rVV10 run on Mo3TaS7Te (P3m1, #156), neutral molybdenum interstitial (Mo_i), 36-atom supercell, referenced to the pure elements finished: defect formation enthalpy ΔHf = 2.8 eV